[r2SCAN+rVV10] FeB12H12 in P-1: atomic volume = 9.0 Å3/atom
[DFT (r2SCAN)] trigonal Ba1 In1 Sn1 in P3m1: atomic volume = 35.6 Å3/atom